First-principles data

r2SCAN meta-GGA predicts that Ga1 La2 Ni1 Si2 [No. 44] has a mean net atomic charge of La from Bader analysis of 1.48 e, a mean net atomic charge of Ni from Bader analysis of -0.67 e, a mean net atomic charge of Ga from Bader analysis of -0.57 e and a mean net atomic charge of Si from Bader analysis of -0.87 e. r²SCAN+rVV10 predicts that KC6OF5·2H2O [C2/c] has a shear modulus μ of 6.4 GPa, a modulus of elasticity in tension of 17.7 GPa, a Poisson ratio (ν) of 0.37, a density ρ of 2.06 g/cm3, a bulk modulus of 22.7 GPa and a Ranganathan–Ostoja-Starzewski anisotropy index of 2.8. r2SCAN meta-GGA gives Ca3 Li1 O6 Os1 [No. 167] a magnitude of the spin contribution to the osmium magnetic moment in the presence of SOC of 1.27 μ_B. r²SCAN+rVV10 predicts that Ba2Sc2Bi2S [I4/mmm] has a total magnetic moment per atom of 0.18 μB per atom. r2SCAN meta-GGA predicts that F6 K1 Rb1 Te1 [No. 143] has a number of 4p electrons per rubidium atom in filled states of 6.0, a barycentre of the filled part of the Rb 4p band referenced to the valence band edge E_v of -8.71 eV, a number of 3p electrons per potassium atom in filled states of 6.0, a barycentre of the filled part of the K 3p band referenced to the valence band edge E_v of -10.73 eV, a number of 5s electrons per tellurium atom in filled states of 1.6 and a barycentre of the filled part of the Te 5s band referenced to the valence band edge E_v of -7.95 eV. r2SCAN meta-GGA predicts that Au4 Ga3 La2 Si1 [No. 115] has a mean net atomic charge of La from Bader analysis of 1.64 e, a mean net atomic charge of Au from Bader analysis of -1.14 e, a mean net atomic charge of Ga from Bader analysis of 0.33 e and a mean net atomic charge of Si from Bader analysis of 0.30 e. r²SCAN+U+rVV10 gives RbPbTiCl6 [P1] an effective mass of electrons of 10.00 m_0. r2SCAN meta-GGA predicts that Ga1 La1 Ni2 Si1 [No. 129] has an imaginary part of the interband dielectric function at 3 eV of 10 and an imaginary part of the interband dielectric function at 5 eV of 9.8. r2SCAN meta-GGA predicts that ordered Hf₁.₅Zr₂.₅N [No. 72] has a shear modulus μ of 49.5 GPa, a modulus of elasticity in tension of 132 GPa, a Poisson ratio (ν) of 0.33, a density ρ of 9.02 g/cm3, a bulk modulus of 129 GPa and a Ranganathan–Ostoja-Starzewski anisotropy index of 2.3. r2SCAN meta-GGA predicts that Al1 Mn1 Nb1 [No. 74] has a ⟨V_Bader⟩(Nb) of 17.4 Å³, a ⟨V_Bader⟩(Mn) of 17.8 Å³ and a ⟨V_Bader⟩(Al) of 10.8 Å³. r²SCAN+U predicts that Co2 F6 Fr1 [No. 74] has a NN Co–F separation of 1.90 Å and a NN Fr–F separation of 3.13 Å. r2SCAN meta-GGA gives Au1 Ga1 La1 Ni3 [No. 10] a shear modulus μ of 50.7 GPa, a modulus of elasticity in tension of 135 GPa, a Poisson ratio (ν) of 0.33, a density ρ of 10 g/cm3, a bulk modulus of 131 GPa and a Ranganathan–Ostoja-Starzewski anisotropy index of 0.47.